Relaxed structures from a DFT study of CH3CH2O adsorbed on Ru(0001) precovered with 4.9 C2H5 per nm²

They can include metastable forms and reference structures, such as a clean host or a free molecule. Learned potentials proposed many of the starting structures, and made any amorphous part.

A slab (C12H30ORu64), relaxed in rev-vdW-DF2 with the first 32 atoms held:
107
Lattice="10.8425 0 0 -5.4212 9.3898 0 0 0 25" pbc="T T F"
Ru 0 1.565 6
Ru 2.711 1.565 6
Ru 5.421 1.565 6
Ru 8.132 1.565 6
Ru -1.355 3.912 6
Ru 1.355 3.912 6
Ru 4.066 3.912 6
Ru 6.777 3.912 6
Ru -2.711 6.26 6
Ru 0 6.26 6
Ru 2.711 6.26 6
Ru 5.421 6.26 6
Ru -4.066 8.607 6
Ru -1.355 8.607 6
Ru 1.355 8.607 6
Ru 4.066 8.607 6
Ru 1.355 0.783 8.138
Ru 4.066 0.783 8.138
Ru 6.777 0.783 8.138
Ru 9.487 0.783 8.138
Ru 0 3.13 8.138
Ru 2.711 3.13 8.138
Ru 5.421 3.13 8.138
Ru 8.132 3.13 8.138
Ru -1.355 5.477 8.138
Ru 1.355 5.477 8.138
Ru 4.066 5.477 8.138
Ru 6.777 5.477 8.138
Ru -2.711 7.825 8.138
Ru 0 7.825 8.138
Ru 2.711 7.825 8.138
Ru 5.421 7.825 8.138
Ru 4.067 3.911 10.249
Ru -0.012 6.252 10.244
Ru 4.062 8.606 10.239
Ru 0.017 1.568 10.27
Ru 2.702 1.558 10.265
Ru 5.441 1.553 10.284
Ru 8.128 1.556 10.281
Ru -1.34 3.902 10.285
Ru 1.346 3.884 10.278
Ru 6.779 3.896 10.285
Ru -2.714 6.273 10.266
Ru 2.738 6.273 10.271
Ru 5.41 6.255 10.278
Ru -4.05 8.614 10.256
Ru -1.367 8.608 10.277
Ru 1.381 8.611 10.256
Ru 4.032 0.755 12.324
Ru 9.484 0.775 12.33
Ru 2.714 3.131 12.318
Ru 5.377 3.123 12.329
Ru 8.141 3.132 12.316
Ru 4.052 5.44 12.341
Ru -1.405 5.493 12.321
Ru 1.361 5.495 12.281
Ru 6.775 5.469 12.308
Ru 0.024 7.848 12.287
Ru 5.412 7.824 12.316
Ru 1.291 0.717 12.388
Ru 6.732 0.821 12.403
Ru -0.025 3.158 12.409
Ru -2.693 7.767 12.39
Ru 2.641 7.79 12.364
O 3.875 3.925 13.926
C 1.567 7.105 14.103
H 5.303 8.222 14.149
C -5.264 9.363 14.072
H 9.953 0.435 14.236
H 1.387 5.972 14.207
H -1.453 5.942 14.266
C -2.275 6.743 14.27
H 0.521 7.524 14.265
H 4.137 0.931 14.528
C 6.321 1.351 14.463
C -0.158 3.477 14.548
H 6.817 5.372 14.455
H 6.306 2.454 14.576
H 8.497 3.435 14.75
H 0.026 4.543 14.753
H 0.719 2.947 14.95
H -1.78 7.529 14.867
H 7.233 1.028 14.991
C -3.45 6.144 15.036
C 5.078 0.769 15.123
H 9.293 1.964 15.331
C -1.436 3.055 15.265
C 3.487 3.922 15.308
H 6.664 6.909 15.331
H 3.37 7.021 15.327
H -0.264 9.075 15.291
C 0.909 0.201 15.397
H 2.577 4.539 15.412
C 2.369 7.474 15.364
H 2.498 8.562 15.44
H -3.535 9.09 15.37
H 1.087 1.269 15.572
H 3.216 2.886 15.577
H 4.86 5.471 15.94
H -3.124 5.604 15.945
H 4.869 1.239 16.105
H 5.495 3.815 16.13
C 4.592 4.439 16.206
H -1.481 3.453 16.299
H 1.864 7.125 16.284
H -5.084 9.2 16.26
H 4.252 4.43 17.254

A slab (C12H30ORu64), relaxed in rev-vdW-DF2 with the first 32 atoms held:
107
Lattice="10.8425 0 0 -5.4212 9.3898 0 0 0 25" pbc="T T F"
Ru 0 1.565 6
Ru 2.711 1.565 6
Ru 5.421 1.565 6
Ru 8.132 1.565 6
Ru -1.355 3.912 6
Ru 1.355 3.912 6
Ru 4.066 3.912 6
Ru 6.777 3.912 6
Ru -2.711 6.26 6
Ru 0 6.26 6
Ru 2.711 6.26 6
Ru 5.421 6.26 6
Ru -4.066 8.607 6
Ru -1.355 8.607 6
Ru 1.355 8.607 6
Ru 4.066 8.607 6
Ru 1.355 0.783 8.138
Ru 4.066 0.783 8.138
Ru 6.777 0.783 8.138
Ru 9.487 0.783 8.138
Ru 0 3.13 8.138
Ru 2.711 3.13 8.138
Ru 5.421 3.13 8.138
Ru 8.132 3.13 8.138
Ru -1.355 5.477 8.138
Ru 1.355 5.477 8.138
Ru 4.066 5.477 8.138
Ru 6.777 5.477 8.138
Ru -2.711 7.825 8.138
Ru 0 7.825 8.138
Ru 2.711 7.825 8.138
Ru 5.421 7.825 8.138
Ru 6.78 3.928 10.24
Ru 0.015 1.574 10.252
Ru 2.714 1.572 10.294
Ru 5.426 1.553 10.277
Ru 8.13 1.561 10.277
Ru -1.332 3.893 10.272
Ru 1.354 3.893 10.265
Ru 4.069 3.914 10.261
Ru -2.72 6.27 10.271
Ru 0.01 6.263 10.278
Ru 2.727 6.274 10.274
Ru 5.439 6.261 10.263
Ru -4.064 8.592 10.251
Ru -1.362 8.607 10.267
Ru 1.358 8.614 10.276
Ru 4.077 8.593 10.271
Ru 1.359 0.776 12.328
Ru 4.065 0.796 12.324
Ru 9.509 0.783 12.309
Ru 5.435 3.136 12.321
Ru 8.109 3.145 12.308
Ru 2.728 3.18 12.344
Ru -1.361 5.43 12.304
Ru 1.408 5.477 12.298
Ru 4.047 5.475 12.325
Ru -0.042 7.846 12.333
Ru 2.715 7.848 12.334
Ru 6.805 0.745 12.384
Ru -0.025 3.2 12.383
Ru 6.773 5.44 12.371
Ru -2.659 7.832 12.383
Ru 5.452 7.898 12.364
O 2.84 4.721 13.932
C 6.754 4.074 14.06
C 5.475 9.24 14.084
H 9.986 0.531 14.249
H 0.915 0.623 14.204
H 5.855 3.342 14.186
H 7.643 3.342 14.178
H -0.465 7.664 14.241
C -0.35 4.24 14.261
H -1.208 5.006 14.262
C -1.585 7.945 14.26
H 2.814 8.018 14.422
C 7.088 0.551 14.534
H 4.002 0.763 14.525
H 0.525 4.857 14.526
H 7.853 1.292 14.808
H -1.975 7.085 14.833
H 6.15 0.884 15.001
C 2.076 8.576 15.076
C -1.704 9.227 15.084
H 1.226 7.894 15.216
H -1.551 2.705 15.298
C -0.646 3.311 15.448
C 2.954 4.784 15.359
C 6.761 4.83 15.4
H 4.76 7.662 15.42
H -4.321 7.821 15.36
C 5.582 8.388 15.361
H -2.737 9.389 15.42
H 7.667 5.448 15.491
H 5.896 5.501 15.467
H 0.19 2.611 15.597
H 4.245 3.057 15.603
H 3.735 5.523 15.612
H 2.505 2.695 15.658
H 1.999 5.165 15.769
C 3.271 3.427 15.955
H 2.613 8.65 16.042
H -1.051 9.211 15.977
H 6.736 4.136 16.26
H 5.55 9.015 16.272
H -0.774 3.884 16.386
H 3.295 3.489 17.055

A slab (C12H30ORu64), relaxed in rev-vdW-DF2 with the first 32 atoms held:
107
Lattice="10.8425 0 0 -5.4212 9.3898 0 0 0 25" pbc="T T F"
Ru 0 1.565 6
Ru 2.711 1.565 6
Ru 5.421 1.565 6
Ru 8.132 1.565 6
Ru -1.355 3.912 6
Ru 1.355 3.912 6
Ru 4.066 3.912 6
Ru 6.777 3.912 6
Ru -2.711 6.26 6
Ru 0 6.26 6
Ru 2.711 6.26 6
Ru 5.421 6.26 6
Ru -4.066 8.607 6
Ru -1.355 8.607 6
Ru 1.355 8.607 6
Ru 4.066 8.607 6
Ru 1.355 0.783 8.138
Ru 4.066 0.783 8.138
Ru 6.777 0.783 8.138
Ru 9.487 0.783 8.138
Ru 0 3.13 8.138
Ru 2.711 3.13 8.138
Ru 5.421 3.13 8.138
Ru 8.132 3.13 8.138
Ru -1.355 5.477 8.138
Ru 1.355 5.477 8.138
Ru 4.066 5.477 8.138
Ru 6.777 5.477 8.138
Ru -2.711 7.825 8.138
Ru 0 7.825 8.138
Ru 2.711 7.825 8.138
Ru 5.421 7.825 8.138
Ru 4.073 3.908 10.25
Ru 1.368 8.607 10.25
Ru 0.02 1.568 10.268
Ru 2.705 1.561 10.258
Ru 5.444 1.559 10.282
Ru 8.131 1.558 10.281
Ru -1.338 3.903 10.283
Ru 1.348 3.89 10.28
Ru 6.781 3.893 10.29
Ru -2.713 6.272 10.263
Ru 0 6.259 10.255
Ru 2.728 6.273 10.281
Ru 5.412 6.253 10.278
Ru -4.048 8.616 10.252
Ru -1.363 8.604 10.264
Ru 4.049 8.602 10.258
Ru 4.038 0.742 12.311
Ru 9.5 0.784 12.325
Ru 2.717 3.121 12.316
Ru 5.38 3.12 12.341
Ru 8.138 3.129 12.324
Ru 4.051 5.44 12.327
Ru -1.389 5.503 12.32
Ru 1.349 5.489 12.303
Ru 6.778 5.468 12.31
Ru 0.012 7.839 12.278
Ru 5.44 7.834 12.3
Ru 1.303 0.726 12.379
Ru 6.735 0.799 12.393
Ru -0.028 3.154 12.405
Ru -2.683 7.767 12.386
Ru 2.692 7.8 12.389
O 3.942 3.831 13.912
C -5.206 9.385 14.086
H 5.392 8.248 14.157
H 10.014 0.441 14.256
H -1.46 5.941 14.265
C -2.279 6.742 14.265
H 6.798 5.383 14.434
H 1.724 5.514 14.431
C 6.385 1.175 14.492
C -0.246 3.462 14.537
C 2.738 7.458 14.522
H 4.241 0.629 14.569
H 8.395 3.362 14.615
H 6.279 2.257 14.689
H -0.084 4.527 14.75
H 3.744 7.085 14.778
H -1.786 7.523 14.87
H 7.326 0.87 14.976
H 0.616 2.937 14.977
C -3.462 6.146 15.02
C 1.699 6.473 15.019
H 0.672 6.861 14.963
H 2.619 8.438 15.012
H -0.06 8.726 15.05
C 5.21 0.424 15.096
C -1.55 3.024 15.19
H 9.205 1.935 15.291
C 3.687 3.614 15.312
H 6.656 6.911 15.327
C 0.992 0.234 15.394
H -3.472 9.085 15.37
H 1.218 1.298 15.537
H 3.735 2.529 15.495
H 2.655 3.94 15.521
H -3.141 5.592 15.923
H 5.698 3.996 16.026
H 4.64 5.437 15.99
H 1.869 6.142 16.065
H 5.03 0.694 16.157
H -1.675 3.461 16.202
C 4.672 4.356 16.189
H -5.003 9.278 16.274
H 4.416 4.193 17.248

A slab (C12H30ORu64), relaxed in rev-vdW-DF2 with the first 32 atoms held:
107
Lattice="10.8425 0 0 -5.4212 9.3898 0 0 0 25" pbc="T T F"
Ru 0 1.565 6
Ru 2.711 1.565 6
Ru 5.421 1.565 6
Ru 8.132 1.565 6
Ru -1.355 3.912 6
Ru 1.355 3.912 6
Ru 4.066 3.912 6
Ru 6.777 3.912 6
Ru -2.711 6.26 6
Ru 0 6.26 6
Ru 2.711 6.26 6
Ru 5.421 6.26 6
Ru -4.066 8.607 6
Ru -1.355 8.607 6
Ru 1.355 8.607 6
Ru 4.066 8.607 6
Ru 1.355 0.783 8.138
Ru 4.066 0.783 8.138
Ru 6.777 0.783 8.138
Ru 9.487 0.783 8.138
Ru 0 3.13 8.138
Ru 2.711 3.13 8.138
Ru 5.421 3.13 8.138
Ru 8.132 3.13 8.138
Ru -1.355 5.477 8.138
Ru 1.355 5.477 8.138
Ru 4.066 5.477 8.138
Ru 6.777 5.477 8.138
Ru -2.711 7.825 8.138
Ru 0 7.825 8.138
Ru 2.711 7.825 8.138
Ru 5.421 7.825 8.138
Ru 4.067 3.91 10.248
Ru 8.118 1.55 10.261
Ru 0.011 1.575 10.268
Ru 2.702 1.569 10.281
Ru 5.437 1.556 10.281
Ru -1.335 3.917 10.266
Ru 1.352 3.9 10.259
Ru 6.776 3.899 10.287
Ru -2.697 6.248 10.278
Ru -0.015 6.245 10.256
Ru 2.736 6.27 10.272
Ru 5.411 6.269 10.287
Ru -4.08 8.596 10.253
Ru -1.354 8.598 10.273
Ru 1.375 8.609 10.262
Ru 4.07 8.597 10.257
Ru 1.349 0.772 12.334
Ru 4.066 0.77 12.305
Ru 9.475 0.787 12.31
Ru 2.712 3.148 12.32
Ru 5.365 3.134 12.327
Ru 8.152 3.137 12.309
Ru 1.342 5.485 12.304
Ru 6.779 5.478 12.315
Ru -2.752 7.824 12.315
Ru 0.021 7.832 12.308
Ru 6.722 0.811 12.395
Ru -0.065 3.072 12.371
Ru -1.403 5.499 12.395
Ru 4.066 5.463 12.353
Ru 2.65 7.77 12.374
Ru 5.441 7.852 12.383
O 3.896 3.912 13.92
C -1.125 2.32 14.103
C 1.527 7.037 14.07
C -4.268 8.598 14.097
H 1.401 0.347 14.192
H 9.438 1.186 14.176
H 1.286 5.893 14.164
H 0.484 7.484 14.227
H 8.702 2.796 14.287
H -3.228 8.148 14.262
C 6.377 1.239 14.491
H 6.958 5.632 14.538
C -1.674 5.809 14.521
H 4.187 0.924 14.557
H 6.404 2.338 14.623
H -1.533 6.883 14.73
H 7.279 0.856 15
H -0.817 5.296 14.987
C 5.113 0.696 15.149
C -2.983 5.348 15.147
H 0.64 1.998 15.349
C 3.497 3.845 15.298
H 7.805 4.258 15.276
H -0.288 8.995 15.284
C -0.311 2.547 15.39
H 2.596 4.473 15.42
H 3.259 6.829 15.371
C 2.279 7.324 15.379
C 5.821 8.325 15.41
H 4.858 8.852 15.42
H 3.205 2.803 15.514
H -0.067 3.609 15.521
H 5.612 7.253 15.52
H 2.452 8.401 15.501
H 4.913 5.327 15.993
H 4.934 1.149 16.145
H 5.488 3.648 16.135
H -3.162 5.807 16.139
C 4.607 4.298 16.224
H -0.868 2.212 16.285
H 1.711 6.968 16.26
H -4.435 8.652 16.289
H 4.256 4.268 17.268

A slab (C12H30ORu64), relaxed in rev-vdW-DF2 with the first 32 atoms held:
107
Lattice="10.8425 0 0 -5.4212 9.3898 0 0 0 25" pbc="T T F"
Ru 0 1.565 6
Ru 2.711 1.565 6
Ru 5.421 1.565 6
Ru 8.132 1.565 6
Ru -1.355 3.912 6
Ru 1.355 3.912 6
Ru 4.066 3.912 6
Ru 6.777 3.912 6
Ru -2.711 6.26 6
Ru 0 6.26 6
Ru 2.711 6.26 6
Ru 5.421 6.26 6
Ru -4.066 8.607 6
Ru -1.355 8.607 6
Ru 1.355 8.607 6
Ru 4.066 8.607 6
Ru 1.355 0.783 8.138
Ru 4.066 0.783 8.138
Ru 6.777 0.783 8.138
Ru 9.487 0.783 8.138
Ru 0 3.13 8.138
Ru 2.711 3.13 8.138
Ru 5.421 3.13 8.138
Ru 8.132 3.13 8.138
Ru -1.355 5.477 8.138
Ru 1.355 5.477 8.138
Ru 4.066 5.477 8.138
Ru 6.777 5.477 8.138
Ru -2.711 7.825 8.138
Ru 0 7.825 8.138
Ru 2.711 7.825 8.138
Ru 5.421 7.825 8.138
Ru 4.066 3.912 10.248
Ru 8.123 1.544 10.26
Ru 0.01 1.576 10.268
Ru 2.701 1.57 10.278
Ru 5.442 1.562 10.281
Ru -1.334 3.919 10.27
Ru 1.351 3.899 10.258
Ru 6.772 3.904 10.286
Ru -0.021 6.247 10.258
Ru -2.698 6.251 10.261
Ru 2.732 6.272 10.27
Ru 5.418 6.261 10.292
Ru -4.05 8.597 10.267
Ru -1.364 8.592 10.27
Ru 1.377 8.61 10.259
Ru 4.064 8.603 10.253
Ru 1.367 0.762 12.34
Ru 4.074 0.776 12.292
Ru 9.481 0.784 12.314
Ru 2.708 3.145 12.32
Ru 5.369 3.141 12.329
Ru 8.152 3.138 12.304
Ru 1.34 5.484 12.303
Ru 6.778 5.494 12.317
Ru 0.009 7.838 12.306
Ru 5.386 7.808 12.321
Ru 6.735 0.816 12.392
Ru -0.062 3.074 12.375
Ru -1.409 5.516 12.399
Ru 4.063 5.451 12.35
Ru 2.633 7.776 12.372
Ru -2.806 7.861 12.395
O 3.892 3.914 13.916
C -1.111 2.304 14.097
C 1.548 7.055 14.08
H 1.685 0.59 14.24
H 9.472 1.162 14.171
H 1.316 5.913 14.173
H 0.507 7.498 14.244
C -3.579 8.831 14.236
H 8.707 2.766 14.267
H 5.164 8.014 14.387
C 6.445 1.27 14.49
C -1.592 5.8 14.541
H 4.264 1.05 14.591
H 6.489 2.369 14.617
H 7.083 5.426 14.667
H -1.533 6.885 14.728
H -2.662 8.789 14.848
H 7.346 0.876 14.993
H -0.673 5.364 14.967
C 6.087 8.22 14.999
C 5.179 0.755 15.161
C -2.823 5.245 15.245
C 3.535 3.894 15.306
H -0.264 9.05 15.256
H 0.638 2.015 15.375
C -0.327 2.539 15.4
H 8.068 4.159 15.405
H 2.623 4.506 15.43
H 3.297 6.845 15.361
C 2.324 7.353 15.374
H -0.115 3.607 15.545
H 6.365 7.267 15.464
H 2.513 8.43 15.479
H 3.274 2.855 15.572
H -5.127 8.9 15.79
H 4.944 5.43 15.884
H 5.553 3.768 16.085
H 5.04 1.178 16.176
C 4.664 4.407 16.175
H -2.982 5.712 16.237
H -0.894 2.183 16.281
H 1.766 7.016 16.268
H 4.348 4.421 17.23

A slab (C10H25Ru64), relaxed in rev-vdW-DF2 with the first 32 atoms held:
99
Lattice="10.8425 0 0 -5.4212 9.3898 0 0 0 25" pbc="T T F"
Ru 0 1.565 6
Ru 2.711 1.565 6
Ru 5.421 1.565 6
Ru 8.132 1.565 6
Ru -1.355 3.912 6
Ru 1.355 3.912 6
Ru 4.066 3.912 6
Ru 6.777 3.912 6
Ru -2.711 6.26 6
Ru 0 6.26 6
Ru 2.711 6.26 6
Ru 5.421 6.26 6
Ru -4.066 8.607 6
Ru -1.355 8.607 6
Ru 1.355 8.607 6
Ru 4.066 8.607 6
Ru 1.355 0.783 8.138
Ru 4.066 0.783 8.138
Ru 6.777 0.783 8.138
Ru 9.487 0.783 8.138
Ru 0 3.13 8.138
Ru 2.711 3.13 8.138
Ru 5.421 3.13 8.138
Ru 8.132 3.13 8.138
Ru -1.355 5.477 8.138
Ru 1.355 5.477 8.138
Ru 4.066 5.477 8.138
Ru 6.777 5.477 8.138
Ru -2.711 7.825 8.138
Ru 0 7.825 8.138
Ru 2.711 7.825 8.138
Ru 5.421 7.825 8.138
Ru -4.081 8.595 10.248
Ru 8.116 1.549 10.261
Ru 0.013 1.575 10.266
Ru 2.71 1.579 10.276
Ru 5.437 1.553 10.267
Ru -1.332 3.918 10.264
Ru 1.365 3.905 10.253
Ru 4.066 3.912 10.283
Ru 6.778 3.908 10.278
Ru -2.697 6.248 10.277
Ru -0.01 6.245 10.255
Ru 2.729 6.263 10.272
Ru 5.414 6.258 10.273
Ru -1.357 8.597 10.272
Ru 1.373 8.609 10.258
Ru 4.07 8.595 10.256
Ru 1.353 0.779 12.333
Ru 4.053 0.792 12.309
Ru 9.476 0.791 12.312
Ru 2.693 3.141 12.323
Ru 8.156 3.147 12.296
Ru 1.372 5.469 12.331
Ru 4.077 5.482 12.332
Ru 6.754 5.474 12.323
Ru -2.754 7.82 12.315
Ru 0.02 7.835 12.314
Ru 6.707 0.841 12.39
Ru -0.047 3.068 12.372
Ru 5.391 3.105 12.36
Ru -1.407 5.497 12.395
Ru 2.65 7.769 12.37
Ru 5.432 7.84 12.381
C -1.088 2.319 14.117
C 1.48 7.087 14.063
C -4.276 8.569 14.09
H 1.388 0.312 14.199
H 9.432 1.199 14.19
H 1.282 5.949 14.209
H 0.415 7.52 14.194
H -3.234 8.114 14.249
C 6.031 1.708 14.273
H 5.721 2.824 14.28
H 8.765 2.838 14.304
H 3.995 0.82 14.487
H 6.92 5.632 14.539
C -1.704 5.753 14.527
H -1.538 6.819 14.754
H 6.962 1.763 14.867
H -0.863 5.207 14.984
C 4.948 0.968 15.06
C -3.029 5.312 15.139
H 0.681 1.93 15.342
H 7.728 4.222 15.252
C -0.241 2.525 15.386
H 3.166 6.973 15.434
C 2.197 7.484 15.366
C 5.807 8.267 15.395
H 2.38 8.568 15.394
H 4.864 8.829 15.425
H -0.136 9.359 15.372
H 0.063 3.574 15.494
H 5.559 7.2 15.468
H 4.638 1.533 15.96
H -3.195 5.76 16.139
H -0.799 2.235 16.296
H 1.596 7.209 16.252
H -4.438 8.545 16.283
